{"formula": "LaAlWO6", "sg": "P312", "xc": "PBEsol", "remark": "without LO-TO splitting", "maximum zone-center phonon frequency (no LO-TO splitting) [cm⁻¹]": 804}
{"formula": "hexagonal Nb₄B₂SnGe", "sg": "P-6m2, hexagonal", "xc": "PET-OMat-S (machine-learned potential)", "remark": "without LO-TO splitting", "maximum zone-center phonon frequency (no LO-TO splitting) [cm⁻¹]": 626}
{"formula": "CaRhP", "sg": "P213", "xc": "PBEsol", "remark": "without LO-TO splitting", "maximum zone-center phonon frequency (no LO-TO splitting) [cm⁻¹]": 415}
{"formula": "MnPt3Sb8", "sg": "R-3", "xc": "MACE-MPA-0 (machine-learned potential)", "remark": "not the ground state; without LO-TO splitting", "maximum zone-center phonon frequency (no LO-TO splitting) [cm⁻¹]": 223}
{"formula": "trigonal W₂TiSiC₄", "sg": "P3m1, trigonal", "xc": "PBEsol", "remark": "without LO-TO splitting", "maximum zone-center phonon frequency (no LO-TO splitting) [cm⁻¹]": 745}
{"formula": "cubic TaCoCuAl", "sg": "F-43m, cubic", "xc": "EAM (force field)", "remark": "without LO-TO splitting", "maximum zone-center phonon frequency (no LO-TO splitting) [cm⁻¹]": 261}
{"formula": "KCoCl3", "sg": "P63/mmc", "xc": "PBEsol", "remark": "without LO-TO splitting", "maximum zone-center phonon frequency (no LO-TO splitting) [cm⁻¹]": 275}
{"formula": "Hf2ZrIrN", "sg": "Cmcm", "xc": "PET-OMat-S (machine-learned potential)", "remark": "without LO-TO splitting", "maximum zone-center phonon frequency (no LO-TO splitting) [cm⁻¹]": 489}